Calculated properties

Q: What does HSE give for ordered Hf0.5Zr0.5Mo2O8 (space group C2)?
A: The mean distance from Hf to its 8 nearest neighbours is 2.184 Å and the mean distance from Zr to its 8 nearest neighbours is 2.200 Å.

Q: What does HSE give for Ca3Hf2TiIr3Ga3 (space group Imm2)?
A: The mean distance from Hf to its 8 nearest neighbours is 2.855 Å.

Q: What does r2SCAN+D3(BJ) give for Ca2HfThBr12 (space group Pmm2)?
A: The mean distance from Hf to its 8 nearest neighbours is 2.828 Å.

Task: estimate the r2SCAN+D3(BJ) result for ordered Hf0.5Ti0.5PtSe3Te (space group P1).
Answer: mean distance from Hf to its 8 nearest neighbours 2.838 Å